| formula | symmetry | functional | result |
|---|---|---|---|
| perovskite calcium titanate | No. 62 | r2SCAN with independent particles and HSE06's gap, where absorption reaches 1 per μm | absorption onset (α = 1 μm⁻¹) 3.97 eV |
| trigonal Mg2SbI | No. 164 | r2SCAN+rVV10 | CBM effective mass 0.51 m_0 |
| tetragonal KNa2Li2Bi4 | No. 107 | r2SCAN+rVV10 | volume per atom 27 Å³/atom |
| Al2BP2O8(PO4) | I-4 | HSE06 | theoretical band gap 8.0 eV |